the hexagonal Ti4SiC2Sb (11-20) surface (space group P-6m2, No. 187) (4.7 Å film) was studied in r2SCAN+SOC, where its D(E) averaged from about 0.2 eV below to about 0.2 eV above EF equals 0.562 states/eV per atom.
Within MACE-MPA-0 (machine-learned potential), the (010) surface of Ti2W2C3 (space group C2/m) (7.6 Å film) is found to have an E_surf of 3.22 J m-2.
monoclinic KAuBr3 (space group C2/m, No. 12) was studied in optB88-vdW, where its electron effective mass equals 0.34 m_e.
La5YAs6 (space group C2/m) was studied in DFT-PBEsol, where its incompressibility equals 73 GPa.
Cd2ZnHg3S3Se3 (space group Cm) was studied in SOGGA11-X, where its median optical excitation energy equals 7.549 eV.
monoclinic HfZr3Ti2N4 (space group Cm, No. 8) was studied in DFT-r2SCAN, where its atomic volume equals 13.4 Å³ per atom.
orthorhombic Cs4K3RbHg4Te4 (space group P222, No. 16) was studied in DFT-r2SCAN, where its atomic volume equals 41.4 Å³ per atom.
A neutral vacant Sb site in trigonal Zr4Sb2AsP (space group P-3m1, No. 164) (32-atom cell) was studied in DFT-r2SCAN, where its D(E) averaged from about 0.4 eV below to about 0.4 eV above EF equals 0.393 states/eV per atom.
the cubic Mg2Si (311) surface (space group Fm-3m, No. 225) (11.4 Å film) was studied in DFT-HSE06 (remark: doubtful: it includes the strain energy of another functional's geometry), where its E_surf equals 1.24 J m-2.
the monoclinic BeHg4Te5 (010) surface (space group Cm, No. 8) (6.7 Å film) was studied in DFT-r2SCAN, where its electron affinity (EA) equals 3.98 eV.
cubic HfZrWIr (space group F-43m, No. 216) was studied in r2SCAN-L, where its D(E) averaged from about 0.4 eV below to about 0.4 eV above EF equals 0.857 states/eV per atom.
Within r2SCAN+D3(BJ)-ATM, the tetragonal K2CdGeO4 (100) surface (space group I-4, No. 82) (14.7 Å film) is found to have an E_surf of 0.66 J m-2.
A (110)-oriented film of Ta4Rh (about 10 Å thick ({310} on the underlying cubic axes), with V for the outermost Ta) was studied in DFT-r2SCAN (remark: doubtful), where its vacuum work function equals 4.03 eV.
cubic RbKCu2H4 (space group F-43m, No. 216) was studied in MACE-MPA-0 (machine-learned potential), where its atomic volume equals 14.8 Å³ per atom.
A (0001)-oriented film of Mn3Co (about 8 Å thick, with Ni for the outermost Co) was studied in DFT-HSE06, where its calculated band-gap energy equals 0.00 eV.
the trigonal Y2ZrN3 (10-10) surface (space group P-3m1, No. 164) (8.7 Å film) was studied in DFT-PBEsol, where its D(E) averaged from about 0.2 eV below to about 0.2 eV above EF equals 0.362 states/eV per atom.
Within DFT-PBEsol, a Nb dopant on a Ge site in chalcopyrite MgGeP2 (1 in 8) is found to have a total spin moment per cell of 1 Bohr magnetons and a largest local spin magnetic moment μ_spin of 0.470 Bohr magnetons.
Within BEEF-vdW, Ti4NiBi2 (space group I4/mcm) is found to have a D(E) averaged from about 0.4 eV below to about 0.4 eV above EF of 1.144 states/eV per atom.
Within mBEEF, the tetragonal Au4Ag5 (110) surface (space group I4/mmm, No. 139) (12.2 Å film) is found to have a vacuum work function of 4.79 eV.
The (100) surface of Mg5STe4 (space group I-4m2) (4.5 Å film) was studied in optB86b-vdW (remark: doubtful: it includes the strain energy of another functional's geometry), where its E_surf equals 0.43 J m-2.
Within r2SCAN+SOC, tetragonal Ir3PtAl4 (space group P4/mmm, No. 123) (remark: doubtful: it includes the strain energy of another functional's geometry) is found to have an enthalpy of formation of -0.99 eV per atom.
La6C2N (space group C2/m) was studied in DFT-PBEsol, where its minimum optical phonon frequency ω_min at the Γ point (imaginary modes negative) equals 60.43 cm^-1.
Within DFT (LDA), a neutral Cl interstitial in NaMnCl3 (space group R-3) (30-atom cell) is found to have a calculated widest DOS gap near the Fermi level EF of 0.655 eV and a calculated HOMO-LUMO energy gap ΔEHL of 0.000 eV.
the tetragonal Y2Sc4Sn3O2 (101) surface (space group I4/mmm, No. 139) (12.8 Å film) was studied in vdW-DF2, where its D(E) averaged from about 0.2 eV below to about 0.2 eV above EF equals 0.690 states/eV per atom.